First-principles data

With LAK on r2SCAN geometries, we obtain for an O atom (bonded to 3 In and 1 Zn at 2.02 to 2.30 Å) in InGaZnO4 (amorphous) (sample 3, generated by quenching, no defect introduced) (remark: such values missed their lab check; a learned potential made the glass) a quadrupole coupling C_Q of ¹⁷O of 2.14 MHz.
Calculations on H3PO4-promoted Si–O hydrolysis in water of Si(CH3)2(OH)-OSiH3 (a cluster model of low-k organosilicate glass) (associative attack at 1 molar etchant, with 3 more water molecules included explicitly) with ωB97M-V/SMD//B3LYP-D4 (remark: this method missed its lab check) yield a gas-phase electronic part of the Gibbs energy barrier at 25 °C of -2.6 kJ/mol, a continuum solvation part of the Gibbs energy barrier at 25 °C of 34.2 kJ/mol, a zero-point part of the Gibbs energy barrier at 25 °C of 7.1 kJ/mol, a thermal enthalpy part of the Gibbs energy barrier at 25 °C of -4.1 kJ/mol and an entropic (-TΔS) part of the Gibbs energy barrier at 25 °C of 65.2 kJ/mol.
Calculations on nitrogen in-diffusion at Rh(111) (weakest-bound of 6 N adatoms per supercell (10.6 atoms/nm²), from its preferred subsurface site in the top 2.15 Å to its preferred site 2.15 to 4.3 Å below the surface, others still adsorbed) with rev-vdW-DF2 + harmonic transition-state theory (remark: not checked against measurements) yield a log10 of the rate constant in s⁻¹ (200 °C) of -3.3, a log10 of the rate constant in s⁻¹ (300 °C) of -0.4 and a log10 of the rate constant in s⁻¹ (400 °C) of 1.6.
Calculations on originally adsorbate-free Ge(100) with buckled dimer rows in p(2×2) order, with 3.1 N nm⁻² added by adsorption (simulation cell with a 1.28 nm² cross-section parallel to the surface) with r2SCAN+rVV10 (remark: a rebuilt layer, which a real surface needn't reach; this method missed its lab check on level shifts) yield a shift of the vacuum level from the unmodified surface (against the potential deep in the slab) of -0.06 eV.